DFT results

[rMS-RPBEl] rhombohedral Sc4Ru3Ga (R-3m, no. 166): calculated energy band gap = 0.00 eV